[mBEEF] beta-lead dioxide, C on the O site, substitution level 1/16 (remark: doubtful: it includes the strain energy of another functional's geometry): substitution energy E_sub = 6.72 eV
[PET-OMat-S (machine-learned potential)] Mg2Hf2Pt3 (R-3m), Zr substituting for Hf, 1 in 8: substitution energy E_sub = 0.10 eV
[PBEsol] Ca3PdGa3Ge2 (P31m), Al on the Ge site, substitution level 1/6: substitution energy E_sub = 1.13 eV
[optB88-vdW] ordered Cd0.5Hg0.5Te (P3m1), In on the Cd site (site 3 of 3), substitution level 1/9 (remark: doubtful: it includes the strain energy of another functional's geometry): substitution energy E_sub = 0.46 eV
[r²SCAN] AuSb (Pnma), In on the Sb site, substitution level 1/16 (remark: doubtful: it includes the strain energy of another functional's geometry): substitution energy E_sub = -0.49 eV
[HSE06] ZrNiCuAl (F-43m), Pb substituting for Al, 1 in 8 (remark: doubtful): substitution energy E_sub = 1.03 eV
[BEEF-vdW] Ga7P3As3Sb (R3m), In on the Ga site (site 5 of 7), substitution level 1/21 (remark: doubtful: it includes the strain energy of another functional's geometry): substitution energy E_sub = 0.28 eV
[LDA] Ag3Cu2Al3 (R3m), Hg on the Al site (next to 9 Al and 3 Cu), substitution level 1/12 (remark: doubtful: it includes the strain energy of another functional's geometry): substitution energy E_sub = 0.63 eV
[rVV10] ordered W0.75Mo0.25S0.75Se1.25 (Pm), Sb on the Mo site, substitution level 1/4: substitution energy E_sub = 4.46 eV
[SevenNet-0 (machine-learned potential)] Sc4InAlN6 (Pmm2), C on the N site (site 1 of 6), substitution level 1/24: substitution energy E_sub = 2.56 eV
[r²SCAN] Ba2BiNbO6 (C2/m), Sn on the Bi site, substitution level 1/4: substitution energy E_sub = 0.01 eV
[r²SCAN+rVV10] Th2S3-type titanium(III) oxide, Hf on the Ti site (site 2 of 2), substitution level 1/16: substitution energy E_sub = -0.33 eV